Computed values

compound  space group  case  method  remark  result
trigonal Sn3S3Se2Te  P3m1, no. 156  -  rev-vdW-DF2  -  formation enthalpy -0.35 eV per atom
cubic HfFe5  F-43m, no. 216  -  LDA  -  near-Fermi-level density of states (DOS, window half-width ≈ 0.2 eV) 1.195 states/eV per atom; spin polarization P close to the Fermi level -31.23 %; arithmetic mean of the Voigt and Reuss shear moduli 92.73 GPa; aggregate Young's modulus Y (VRH) 241.8 GPa; C11 306.1 GPa; C12 155.3 GPa
hexagonal AuPb  P6_3/mmc, no. 194  -  r²SCAN  -  bulk modulus B_0 68 GPa
LaMn12  I4/mmm  -  PBEsol  doubtful  formation enthalpy 0.05 eV per atom
cubic ZrRuCoGe  P-43m, no. 215  -  PBEsol  -  magnetic moment 0.19 μB per atom
tetragonal CrCoCuSn  P4/nmm, no. 129  -  PBEsol  -  calculated density 8.949 g/cm^3; average nearest-neighbor distance ⟨d_NN⟩ 2.574 angstrom; lattice parameter a 4.067 angstrom; c 6.577 angstrom; mean Sn-site bond distance (CN = 8) 2.616 angstrom
trigonal Mg3Cd2HgSe6  P3m1, no. 156  under 2 GPa  HSE06  -  (V − V_0)/V_0 -3.659 %
Sn5S4Se6  C2/m  -  r2SCAN+D3(BJ)  -  directionally averaged hole effective mass (harmonic mean) 0.474 m0
L21-TiNi2Al  -  biaxial ε_∥ = -0.8%, (001) plane  LAK  -  near-Fermi-level density of states (DOS, window half-width ≈ 0.2 eV) 0.825 states/eV per atom; average v_F 3.042 10⁵ m/s; strain energy per atom 0.804 meV/atom; average in-plane stress (tensile positive) -1.374 GPa
tetragonal Pb6CdSe7  I4/mmm, no. 139  -  HSE06  -  calculated VBM–CBM gap 0.97 eV
monoclinic HfTa3C2  C2/m, no. 12  -  PET-MAD-S 1.6 (machine-learned potential)  -  lowest zone-center optical phonon frequency (negative if imaginary) 109.6 1/cm
orthorhombic SrCaCuO2F2  Cmcm, no. 63  -  PBEsol+DMFT  doubtful: the run may have ended in a false, metastable or unconverged electronic or spin state  highest long-lived on-site d-electron moment in the paramagnetic (PM) phase 0.324 μ_B; mass enhancement m*/m 2.703